* Sn2GePb5 (space group Pmm2), +3% biaxial strain in the (001) plane: DFT (PBEsol) calculated band gap 0.0 eV
* ZrGe2SiS8 (space group Imm2), at 4 GPa: DFT-LDA calculated band gap 0.0 eV
* double perovskite Ba2CdWO6 (space group Fm-3m): WC calculated band gap 3.1 eV
* Ti2ZrN3 (space group Immm), (001)-plane biaxial strain: +0.5%: DFT-LDA calculated band gap 0.0 eV